Simulation summary

BaGeO$_{6}$Re [P312, no. 149] / r2SCAN / ab-plane hole mass: 2.4 m_e / effective hole mass along the crystallographic c axis: 13 m_e
HLi$_{3}$O$_{4}$S [P2$_{1}$/m, no. 11] / r²SCAN+rVV10 / hole effective mass m$_{h}$* at 2° from [001]: 2.4 m_e / hole effective mass along b: 2.9 m_e / m* of holes at 2° from the normal to (100): 16 m_e
CsTiVBr6 (cesium titanium vanadium bromide) [#5] / r²SCAN+U+rVV10 / hole effective mass along the a axis: 28 m_e
AgF$_{3}$K [Pnma, no. 62] / r2SCAN / hole effective mass along the a axis: 0.92 m_e / effective hole mass along the crystallographic c axis: 0.93 m_e
BrClCs$_{4}$H$_{2}$ [P2/m, no. 10] / r²SCAN+rVV10 / hole effective mass along b: 9.9 m_e / effective hole mass along a direction 15° from the a axis: 16 m_e / m$_{h}$* (15° from c*): 22 m_e
Br$_{6}$HfKNa [P$\bar{3}$1c, no. 163] / r²SCAN+rVV10 / ab-plane hole mass: 19 m_e / effective hole mass along the crystallographic c axis: 3.1 m_e
C$_{16}$H$_{10}$Br$_{2}$F$_{4}$N$_{6}$O$_{2}$ [P$\bar{1}$, no. 2] / r²SCAN+rVV10 / hole effective mass along b: 1.6 m_e / m* of holes at 25° from the normal to (100): 22 m_e
Cm$_{2}$Ta$_{2}$O$_{7}$Cl$_{2}$ [C2/m, no. 12] / r2SCAN / effective hole mass along a direction 6° from the a axis: 8.3 m_e / hole effective mass along b: 21 m_e / m$_{h}$* (6° from c*): 25 m_e
C$_{11}$H$_{12}$N$_{2}$O$_{9}$ [P$\bar{1}$, no. 2] / r²SCAN+rVV10 / hole effective mass along the a axis: 5.6 m_e
Ta2CoRhSn2 [Pm] / r2SCAN / hole effective mass along b: 0.93 m_e / effective hole mass along a direction 2° from the a axis: 1.3 m_e / m$_{h}$* (2° from c*): 5.3 m_e
Ba$_{3}$Bi$_{2}$CaO$_{9}$ [P$\bar{3}$m1, no. 164] / r2SCAN / ab-plane hole mass: 2.2 m_e / effective hole mass along the crystallographic c axis: 2.5 m_e
Cl$_{4}$ITl$_{5}$ [C2/m, no. 12] / r²SCAN+rVV10 / hole effective mass along b: 0.47 m_e / m$_{h}$* at 9° from [10$\bar{1}$]: 0.51 m_e / m$_{h}$* at 10° from [101]: 0.56 m_e
PuSBr [Pmmn] / r²SCAN+rVV10 / hole effective mass along b: 7.8 m_e
C$_{7}$H$_{3}$N$_{2}$NaO$_{6}$ [P3$_{1}$21, no. 152] / r²SCAN+rVV10 / effective hole mass along the crystallographic c axis: 30 m_e
O$_{4}$PRbSn [P2$_{1}$/m, no. 11] / r2SCAN / hole effective mass along the a axis: 1.6 m_e / hole effective mass along b: 5.3 m_e
LiNaO$_{2}$Rb$_{2}$ [Ibam, no. 72] / r²SCAN+rVV10 / effective hole mass along the crystallographic c axis: 2.4 m_e / hole effective mass along the a axis: 4.1 m_e / hole effective mass along b: 23 m_e
La(HCO2)3 [R3m] / r2SCAN / effective hole mass along the crystallographic c axis: 0.90 m_e
(NH4)2CrO4 [C2/m] / r²SCAN+rVV10 / m* of holes at 9° from the normal to (100): 4.3 m_e / hole effective mass along b: 6.2 m_e / hole effective mass m$_{h}$* at 9° from [001]: 9.5 m_e
C3H5N3O4S [P-1] / r²SCAN+rVV10 / m$_{h}$* at 7° from [1$\bar{1}$0]: 3.5 m_e / m$_{h}$* at 15° from [110]: 7.1 m_e / m$_{h}$* (4° from c*): 31 m_e
Cl$_{9}$HgMn$_{2}$Rb$_{3}$ [P$\bar{3}$m1, no. 164] / r²SCAN+U+rVV10 / ab-plane hole mass: 3.0 m_e / effective hole mass along the crystallographic c axis: 4.5 m_e
Cl$_{8}$H$_{2}$KV [P$\bar{1}$, no. 2] / r²SCAN+rVV10 / m$_{h}$* at 12° from [1$\bar{1}$0]: 1.9 m_e / m$_{h}$* at 11° from [110]: 2.3 m_e / m$_{h}$* (⊥ ab plane): 28 m_e
AgCNO [P2$_{1}$/m, no. 11] / r²SCAN+rVV10 / hole effective mass along b: 1.2 m_e / effective hole mass along a direction 43° from the a axis: 1.2 m_e / m$_{h}$* (43° from c*): 6.0 m_e
CoO$_{6}$RhSr [P1, no. 1] / r²SCAN+U / m$_{h}$* at 22° from [10$\bar{1}$]: 4.8 m_e / effective hole mass along a direction 24 degrees from the crystallographic b axis: 6.2 m_e / m$_{h}$* at 5° from [1$\bar{1}$1]: 7.8 m_e
CaTaWO6 [P42nm] / r²SCAN+U / ab-plane hole mass: 9.8 m_e / effective hole mass along the crystallographic c axis: 26 m_e
GeK$_{2}$O$_{9}$Si$_{3}$ [P6$_{3}$/m, no. 176] / r2SCAN / ab-plane hole mass: 3.7 m_e / effective hole mass along the crystallographic c axis: 1.9 m_e
Ba7BrClF12 [P-6] / r2SCAN / effective hole mass along the crystallographic c axis: 1.1 m_e
Br$_{12}$Cu$_{5}$Mn [C2/m, no. 12] / r²SCAN+U+rVV10 / m$_{h}$* (5° from c*): 4.4 m_e / hole effective mass along b: 9.4 m_e / effective hole mass along a direction 5° from the a axis: 25 m_e
BaSr3Cl8 [I4/mmm] / r²SCAN+rVV10 / ab-plane hole mass: 1.2 m_e / effective hole mass along the crystallographic c axis: 1.2 m_e
Bi$_{6}$Fe$_{4}$O$_{24}$Zn$_{3}$ [P$\bar{1}$, no. 2] / r²SCAN+U / m$_{h}$* at 15° from [01$\bar{1}$]: 5.7 m_e / m* of holes at 6° from the normal to (100): 12 m_e / m$_{h}$* at 7° from [011]: 16 m_e
C$_{7}$H$_{15}$BF$_{3}$N$_{3}$O$_{3}$S [P$\bar{1}$, no. 2] / r²SCAN+rVV10 / m$_{h}$* at 9° from [1$\bar{1}$$\bar{1}$]: 9.2 m_e / m$_{h}$* at 10° from [101]: 26 m_e / m$_{h}$* at 16° from [110]: 39 m_e
BeH$_{5}$Rb$_{3}$ [I4/mcm, no. 140] / r2SCAN / ab-plane hole mass: 1.3 m_e / effective hole mass along the crystallographic c axis: 0.82 m_e
BrO$_{3}$RbU [P2$_{1}$/m, no. 11] / r2SCAN / hole effective mass along b: 2.6 m_e / effective hole mass along a direction 2° from the a axis: 5.7 m_e / m$_{h}$* (2° from c*): 49 m_e